| Compound | Space group | System | Theory | Remark | Result |
|---|---|---|---|---|---|
| CaLaPt$_{4}$In$_{2}$ | P$\bar{6}$m2, no. 187 | silver-for-platinum substitution ($\mathrm{Ag_{Pt}}$) (next to 3 Ca, 3 In, 1 La and 4 Pt), 1/16 substitution | MACE-MPA-0 (machine-learned potential) | - | substitution energy 0.66 eV |
| AgCu$_{5}$ | P4/mmm, no. 123 | (110) surface, 5.6 Å slab | r2SCAN+SOC | - | calculated band gap E$_{g}$ 0.00 eV |
| Y$_{5}$Rh$_{2}$Sn | Fmmm, no. 69 | neutral yttrium monovacancy ($\mathrm{V_{Y}}$) (site 2 of 3), calculated in a cell of 32 atoms | r2SCAN | - | mean outward relaxation of the nearest neighbours around the defect 0.227 angstrom; largest displacement of a host atom 0.715 angstrom |
| V$_{8}$Mo | I4/mmm, no. 139 | (101) surface, 5.6 Å slab | PBEsol | - | density of electronic states g(E) within roughly 0.2 eV on either side of the Fermi level 1.460 states/eV per atom |
| silicon ditelluride | - | aluminum-for-silicon substitution ($\mathrm{Al_{Si}}$) in a sheet, 1/8 substitution | TPSS | doubtful: it includes the strain energy of another functional's geometry | substitution energy -0.34 eV |
| TiV$_{3}$C$_{2}$P$_{2}$ | P3m1, no. 156 | selenium-for-phosphorus substitution ($\mathrm{Se_{P}}$) (next to 3 Ti and 3 V), 1/8 substitution | TM | doubtful: it includes the strain energy of another functional's geometry | substitution energy 0.43 eV |
| ZrTa$_{2}$C$_{3}$ | C2/c, no. 15 | neutral interstitial hydrogen ($\mathrm{H_{i}}$), 36-atom supercell, referenced to the pure elements | PET-MAD-S 1.6 (machine-learned potential) | - | defect formation enthalpy ΔH$_{f}$ 1.38 eV |
| NbBC | P$\bar{6}$m2, no. 187 | - | MS-B86bl | - | ΔE$_{f}$ -0.20 eV/atom |
| IrRhCoAl$_{3}$ | P4mm, no. 99 | - | r2SCAN | - | ΔE$_{f}$ -0.93 eV/atom |
| B2 VRu | Pm-3m | Hf substituting for Ru, 12.5% Hf | HISS | - | density of electronic states g(E) within roughly 0.4 eV on either side of the Fermi level 0.802 states/eV per atom |
| Ni$_{2}$Al$_{5}$ | - | (001)-oriented film, about 10 Å thick, with gallium in place of the outermost aluminum | r2SCAN | - | E$_{vac}$ − E$_{F}$ 4.60 eV |
| molybdic oxide-II | - | bismuth-for-molybdenum substitution ($\mathrm{Bi_{Mo}}$), 1/8 substitution | r2SCAN+rVV10 | - | substitution energy 7.63 eV |
| CsLiCd$_{3}$O$_{4}$ | Cm, no. 8 | - | LDA | - | hole eff. mass (directional harmonic avg.) 0.789 m_0 |
| Y$_{3}$Ge$_{2}$ | P4/mbm, no. 127 | (100) surface, 7.5 Å slab | HISS | - | E$_{vac}$ − E$_{F}$ 3.02 eV |
| LiCl$_{2}$ | P$\bar{1}$, no. 2 | (100) surface, 17.5 Å slab | r2SCAN | - | E$_{vac}$ − E$_{VBM}$ 7.23 eV |
| Sn5PbSiO8 | Imm2 | far pair | PET-OMAD-S (machine-learned potential) | doubtful: the cells may differ in a second way, such as a distortion that only some of them made, so their differences needn't come from the stated change | defect–defect interaction energy (negative if attractive) -0.100 eV |
| ordered Cs$_{0.5}$K$_{0.5}$HBr$_{2}$ | I422, no. 97 | - | PBEsol | - | shear modulus (VRH average) 3.03 GPa; Young's modulus E in the Hill approximation 8.36 GPa; highest Γ-point phonon frequency of the simulation cell 1004 cm⁻¹; excess enthalpy over a mechanical mixture of I4/mcm KHBr$_{2}$ and I4/mcm CsHBr$_{2}$ 12.12 meV per atom; ν$_{VRH}$ 0.382 |
| K$_{2}$CaSn$_{2}$S$_{4}$ | C2/m, no. 12 | - | HSE06 | - | calculated E$_{g}$ (direct) 1.717 eV |
| Co2PdAl3 | P4/mmm | neutral Co vacancy, 24-atom cell | rVV10 | - | density of electronic states g(E) within roughly 0.4 eV on either side of the Fermi level 0.490 states/eV per atom |
| BaSrZn2SiSn | P3m1 | (11-20) surface, 4.4 Å film | r2SCAN+SOC | - | CBM depth below vacuum 2.52 eV |
| V5Al3 | I-4m2 | (100) surface, 9.2 Å film | HSEsol | - | calculated band gap E$_{g}$ 0.00 eV |
| hcp Sn | P63/mmc | (11-20) surface, 6.7 Å film | r2SCAN | doubtful | density of electronic states g(E) within roughly 0.2 eV on either side of the Fermi level 0.337 states/eV per atom |
| K$_{5}$PtAuO$_{2}$ | P4/mmm, no. 123 | neutral potassium monovacancy ($\mathrm{V_{K}}$) (14-fold site), calculated in a cell of 36 atoms | r2SCAN+D3(BJ) | - | total spin moment m$_{s}$ of the cell 1.013 Bohr magnetons; highest spin moment of any atom 0.216 Bohr magnetons |
| Zn2TiO4 | P4322 | Ta substituting for Ti, 1 in 4 | r2SCAN | - | total spin moment m$_{s}$ of the cell 1 Bohr magnetons; highest spin moment of any atom 0.349 Bohr magnetons |